PBE+U gives Na5AgMn3O6 (space group C2/c) a net moment of 0.00 μB/atom.
r²SCAN predicts that Hf1 Ru3 (space group Pm-3m, No. 221) (remark: doubtful) has a net moment of 0.06 μB/atom.
r²SCAN predicts that stannite Cu2MnSnSe4 has a net moment of 0.61 μB/atom.
GGA-PBE predicts that LaPrV2O6 (space group P4/mmm) (remark: doubtful) has a net moment of 0.43 μB/atom.
GGA-PBE predicts that Mg1 Ni6 Si6 (space group P6/mmm, No. 191) has a net moment of 0.00 μB/atom.
PBE+U gives Bi1 Lu2 Mn2 O7 (space group Cmc21, No. 36) a net moment of 0.00 μB/atom.
r²SCAN gives Ba4 La2 Ni6 O13 (space group Fmmm, No. 69) a net moment of 0.46 μB/atom.
PBE+U predicts that Ca4 Mn2 O7 (space group Cmce, No. 64) has a net moment of 0.00 μB/atom.
revPBE gives O6 Sb1 Sn2 V1 (space group Pmm2, No. 25) a net moment of 0.08 μB/atom.
revPBE gives Gd1 O3 Sc1 (space group P3m1, No. 156) a net moment of 1.40 μB/atom.
GGA-PBE gives Co2 Ru1 Si1 (space group Fm-3m, No. 225) a net moment of 0.94 μB/atom.
GGA-PBE predicts that Mo1 Re1 S3 Se1 (space group P3m1, No. 156) has a net moment of 0.09 μB/atom.
GGA-PBE gives MnFeCo3Ni3 (space group P4mm) a net moment of 1.53 μB/atom.
GGA-PBEsol gives Cu2 Mn1 Sn1 Te4 (space group I-42m, No. 121) a net moment of 0.56 μB/atom.
r²SCAN gives a nanosheet of Br1 O1 V1 (-0.75% equibiaxial in-plane strain) a net moment of 0.67 μB/atom.
LAK gives MnP-type FeAs (space group Pnma, No. 62) ((100)-plane biaxial strain: +1.5%, cell clamped out of plane) a net moment of 0.00 μB/atom.
WC gives rutile FeF2 (ε_biax = +1% in the (001) plane) a net moment of 0.00 μB/atom. When FeF2 (amorphous) is measured, the saturation moment per atom is 1.3 μB (film, approximate; saturated at high field, below 21 K, magnetization).
MS2 gives Be1 Pb2 Sr1 Ti1 (space group P4/nmm, No. 129) ((001)-plane biaxial strain: +1.5%, cell clamped out of plane) (remark: doubtful) a net moment of 0.37 μB/atom.
GGA-PBE predicts that MnFePt2 (space group I-4m2) has a net moment of 0.14 μB/atom.
GGA-PBE predicts that MnNiSe2 (space group P-3m1) (at 2.5 GPa) has a net moment of 0.77 μB/atom.
PBE+U gives Ca1 F9 K3 Ni2 (space group P4/mmm, No. 123) a net moment of 0.00 μB/atom.
r²SCAN gives CsBe3NiF9 (space group P-6c2) a net moment of 0.14 μB/atom.
r²SCAN gives Co1 Cs1 F4 Li1 (space group P4/mmm, No. 123) (remark: not the ground state) a net moment of 0.43 μB/atom.
r²SCAN gives Cr1 N2 Zr1 (space group R-3m, No. 166) (at 6 gigapascals) a net moment of 0.50 μB/atom.